Calculated properties

orthorhombic In5Rh3Y2 (Cmc21) | DFT-r2SCAN | shear modulus: 27 GPa | Young's modulus: 75 GPa
tetragonal Fe2Ge2Sm (I4/mmm), (105) slab | DFT-r2SCAN | surface energy: 1.42 J/m2
monoclinic O7Pr2Ti2 | DFT-r2SCAN (remark: 4f moments left out) | net moment: 0.00 μB/atom
monoclinic AlC3NSi3 (Pm) | SCAN | energy of formation: -0.57 eV/atom
ScMg2Rh3 (P4/mmm) | DFT-r2SCAN | volume: 15.3 Å³/atom
tetragonal As4CdIn2Si (I-42m) | r2SCAN+rVV10 | calculated band gap: 0.66 eV
monoclinic Co3Ni5 (P2/m) | DFT-r2SCAN | calculated band gap: 0.00 eV
orthorhombic Rb2Te3 (Pnma) | r2SCAN+rVV10 | bulk modulus: 16 GPa
tetragonal BeCu2SnTe4 (I-4) | DFT-HSE06 | net moment: 0.00 μB/atom
rhombohedral Pd2Rh3 (R-3m), (0001) slab | r2SCAN+rVV10 | surface energy: 1.80 J/m2
TeZn, temperature: 300 | Boltzmann equation in r2SCAN | mean lattice thermal conductivity in r2SCAN at 300 K: 19.2 W/(m K) | lattice thermal conductivity in its worst direction at 300 K by the Boltzmann equation in r2SCAN: 19.19 W/(m K) | ratio of the best direction's lattice thermal conductivity to the worst's at 300 K by the Boltzmann equation in r2SCAN: 1.00 | mean width of the phonons, as a share of their frequency, at 300 K by the Boltzmann equation in r2SCAN: 1.01 % | share of the lattice thermal conductivity that is tunnelling between modes at 300 K by the Boltzmann equation in r2SCAN: 0.66 %; vs observed: thermal conductivity 0.18 W/(cm K), or 18 W/(m K) (300 K, lattice part)
tetragonal F8GdLiU (I-4) | r2SCAN+U | density: 5.92 g/cm³ | energy above competing phases: 59 meV/atom
orthorhombic Nb2O7Sr2 (Cmc21) | DFT-r2SCAN | shear modulus: 62 GPa | Young's modulus: 155 GPa
orthorhombic K2O2Zn (Ibam) | HSE06, without spin-orbit coupling | calculated band gap in the photodiode: 3.71 eV
orthorhombic BiO5P (P212121) | DFT-r2SCAN | volume: 14.7 Å³/atom
orthorhombic Fe5Ni (Cmmm) | DFT-r2SCAN | shear modulus: 78 GPa | Young's modulus: 205 GPa
YCu3O2(SeO3)2Cl (Pmmn) | r2SCAN+U with independent particles and r2SCAN+U's gap, at long wavelengths | long-wave birefringence by independent particles: 0.066 | long-wave refractive index by independent particles: 2.07
cubic K2LiAlF6 (Fm-3m) | DD-RSH-CAM | calculated band gap: 14.68 eV
rhombohedral C4NSc8 (R-3m) | DFT-r2SCAN | density: 3.40 g/cm³ | energy above competing phases: 36 meV/atom | cohesive energy: 5.99 eV/atom | states at Fermi level: 0.21 per eV per atom
orthorhombic ordered Sn0.875Ge0.125O2 (Immm) | AMSET without the carriers' screening of phonons (r2SCAN's bands fitted to HSE06's, with spin-orbit coupling) | Seebeck coefficient with 10¹⁹ holes per cm³ at 900 K by AMSET: 456 μV/K | rate at which polar phonons scatter holes in the pure crystal at 900 K: 766.7 per ps | share of polar phonons in the pure crystal's scattering of holes at 900 K: 99 %
triclinic AgF6Sn (P-1) | DFT-HSE06 (remark: without scattering by spins) | lattice thermal conductivity along a at 300 K by the Boltzmann equation in HSE06: 1.84 W/(m K) | lattice thermal conductivity along b at 300 K by the Boltzmann equation in HSE06: 1.34 W/(m K) | lattice thermal conductivity along c at 300 K by the Boltzmann equation in HSE06: 2.37 W/(m K) | mean lattice thermal conductivity with one isotope of each element at 300 K by the Boltzmann equation in HSE06: 1.73 W/(m K) | lattice thermal conductivity in its best direction at 300 K by the Boltzmann equation in HSE06: 2.39 W/(m K)
orthorhombic AlNd3O6 (Cmc21) | DFT-r2SCAN | hydrostatic piezoelectric coefficient: 1.5 pC/N | least principal strain coefficient in a field along the polar axis: -0.81 pC/N | largest piezoelectric shear coefficient: 6.2 pC/N | largest coupling of a shear thickness vibration: 1.4 %
V4Co2N (Fd-3m) | DFT-r2SCAN | energy of formation: -0.55 eV/atom
half-Heusler MgPdSb | DFT-r2SCAN | volume: 20.8 Å³/atom
tetragonal CaNi4P2 (P42/mnm), (100) slab, no spin | DFT-r2SCAN | work function: 2.71 eV
rhombohedral B2Na2O6Sn (R-3) | DFT-r2SCAN | net moment: 0.00 μB/atom
cubic BRh6Sc2 (Fm-3m) | DFT-r2SCAN | phonon-limited resistivity at 300 K along the best direction in r2SCAN, with any correction for spin-orbit coupling: 11.80 μΩ cm
wurtzite-stannite Cu2MgS4Si | r2SCAN+rVV10 | lattice thermal conductivity along a at 300 K by the Boltzmann equation in r2SCAN: 5.55 W/(m K) | lattice thermal conductivity along b at 300 K by the Boltzmann equation in r2SCAN: 4.22 W/(m K) | lattice thermal conductivity along c at 300 K by the Boltzmann equation in r2SCAN: 5.15 W/(m K) | free path beyond which half of the heat is carried at 300 K by the Boltzmann equation in r2SCAN: 137.3 nm | mean lattice thermal conductivity with one isotope of each element at 300 K by the Boltzmann equation in r2SCAN: 5.01 W/(m K) | share of the heat-carrying phonons' scattering that is by four-phonon collisions at 300 K by the Boltzmann equation in r2SCAN: 11.5 %
MgZnTeSe (P3m1) | DFT-r2SCAN | lattice thermal conductivity along a at 300 K by the Boltzmann equation in r2SCAN: 14.95 W/(m K) | lattice thermal conductivity along b at 300 K by the Boltzmann equation in r2SCAN: 14.95 W/(m K) | lattice thermal conductivity along c at 300 K by the Boltzmann equation in r2SCAN: 10.68 W/(m K) | free path beyond which half of the heat is carried at 300 K by the Boltzmann equation in r2SCAN: 117.0 nm | mean lattice thermal conductivity with one isotope of each element at 300 K by the Boltzmann equation in r2SCAN: 14.20 W/(m K) | share of the heat-carrying phonons' scattering that is by four-phonon collisions at 300 K by the Boltzmann equation in r2SCAN: 15.8 %
LaC (I4/mmm) | r2SCAN+rVV10 | net moment: 0.47 μB/atom
UMn (Fd-3m) | r2SCAN, Reuss's bound at 300 K | Reuss bulk modulus at 300 K by r2SCAN: 87.1 GPa
hexagonal GaNiTi (P-62m) | DFT-r2SCAN | ratio of the second-greatest to the greatest of the three principal plasma energies: 0.20 | share of sunlight that a flat surface absorbs: 43 % | transmittance of daylight through a film 10 nm thick: 17 % | plasmonic quality −ε1/ε2 at 633 nm: 0.00 | reflectance at 633 nm: 59 % | contrast of the reflectance between polarisations at 633 nm: 8 points